DFT results

Y2AuZn in Pm was studied in r²SCAN, where its 4d orbital population per Y atom (occupied states) equals 2.3, its occupied Y 4d band centre relative to EF equals -1.92 eV, its 5d orbital population per Au atom (occupied states) equals 9.5, its occupied Au 5d band centre relative to EF equals -5.16 eV, its 3d orbital population per Zn atom (occupied states) equals 9.9 and its occupied Zn 3d band centre relative to EF equals -7.33 eV.
Within r²SCAN, Ba2AuZn7 in P-4m2 is found to have a 5p orbital population per Ba atom (occupied states) of 6.0, an occupied Ba 5p band centre relative to EF of -13.63 eV, a 5d orbital population per Au atom (occupied states) of 9.8, an occupied Au 5d band centre relative to EF of -4.77 eV, a 3d orbital population per Zn atom (occupied states) of 10 and an occupied Zn 3d band centre relative to EF of -7.38 eV.
Within r²SCAN, Sc2PdZn6 in C2/m is found to have a 3d orbital population per Sc atom (occupied states) of 2.1, an occupied Sc 3d band centre relative to EF of -1.74 eV, a 4d orbital population per Pd atom (occupied states) of 9.5, an occupied Pd 4d band centre relative to EF of -3.52 eV, a 3d orbital population per Zn atom (occupied states) of 10 and an occupied Zn 3d band centre relative to EF of -7.59 eV.
EuPtSn in Pnma was studied in r²SCAN, where its 5s orbital population per Sn atom (occupied states) equals 1.3, its occupied Sn 5s band centre relative to EF equals -7.75 eV, its 5p orbital population per Sn atom (occupied states) equals 2.7 and its occupied Sn 5p band centre relative to EF equals -2.91 eV.
Rh2FeSi in Cmcm was studied in r²SCAN, where its 4d orbital population per Rh atom (occupied states) equals 8.4, its occupied Rh 4d band centre relative to EF equals -3.32 eV, its 3d orbital population per Fe atom (occupied states) equals 6.4, its occupied Fe 3d band centre relative to EF equals -3.89 eV, its 3p orbital population per Si atom (occupied states) equals 2.7 and its occupied Si 3p band centre relative to EF equals -4.97 eV.
Ag2NiNpO6 in R-3 was studied in r2SCAN+U, where its 4d orbital population per Ag atom (occupied states) equals 9.7, its occupied Ag 4d band centre relative to EF equals -2.05 eV, its 3d orbital population per Ni atom (occupied states) equals 8.1, its occupied Ni 3d band centre relative to EF equals -3.03 eV, its 6d orbital population per Np atom (occupied states) equals 1.8 and its occupied Np 6d band centre relative to EF equals -4.29 eV.
Within r²SCAN, K2SrNb6F18 in R-3 is found to have a 3p orbital population per K atom (occupied states) of 6.0, a band center ε_3p − E_VBM of occupied K states of -14.09 eV, a 4d orbital population per Nb atom (occupied states) of 3.2, a band center ε_4d − E_VBM of occupied Nb states of -3.31 eV, a 2p orbital population per F atom (occupied states) of 5.6 and a band center ε_2p − E_VBM of occupied F states of -6.49 eV.
Within r2SCAN+rVV10, Ta2S8At in I422 is found to have a 5d orbital population per Ta atom (occupied states) of 3.8, a 3p orbital population per S atom (occupied states) of 4.2, an occupied S 3p band centre relative to EF of -4.09 eV, a 6p orbital population per At atom (occupied states) of 5.2 and an occupied At 6p band centre relative to EF of -1.14 eV.
HfZr2Ni2Pt2As4 in Pm was studied in r²SCAN, where its 5d orbital population per Pt atom (occupied states) equals 8.8, its occupied Pt 5d band centre relative to EF equals -4.04 eV, its 4s orbital population per As atom (occupied states) equals 1.6, its occupied As 4s band centre relative to EF equals -12.30 eV, its 4p orbital population per As atom (occupied states) equals 3.7 and its occupied As 4p band centre relative to EF equals -4.52 eV.
ordered Sr0.2Ca0.8Pd in P4/mmm was studied in r²SCAN, where its 4d orbital population per Pd atom (occupied states) equals 9.7 and its occupied Pd 4d band centre relative to EF equals -2.58 eV.
Fe2CrAl in Fm-3m was studied in r²SCAN, where its 3d orbital population per Fe atom (occupied states) equals 6.8, its occupied Fe 3d band centre relative to EF equals -2.69 eV, its 3d orbital population per Cr atom (occupied states) equals 5.2, its occupied Cr 3d band centre relative to EF equals -2.14 eV, its 3p orbital population per Al atom (occupied states) equals 2.7 and its occupied Al 3p band centre relative to EF equals -3.65 eV.
Within r2SCAN+rVV10, Cs3GaSe3 in P2_1/c is found to have a 5p orbital population per Cs atom (occupied states) of 6.0, a band center ε_5p − E_VBM of occupied Cs states of -8.13 eV, a 4s orbital population per Ga atom (occupied states) of 1.0, a band center ε_4s − E_VBM of occupied Ga states of -6.37 eV, a 4p orbital population per Ga atom (occupied states) of 1.8 and a 4p orbital population per Se atom (occupied states) of 5.0.